{"compound": "single Si atom adsorbed on Fe(100)", "method": "RPBE", "distance to the nearest Fe atom (at the easiest hop's saddle) [Å]": 2.20, "height above the clean surface's outermost atom (at the easiest hop's saddle) [Å]": 0.93, "Bader charge (at the easiest hop's saddle) [e]": -0.11, "magnitude of its Hirshfeld spin moment (at the easiest hop's saddle) [μB]": 0.16}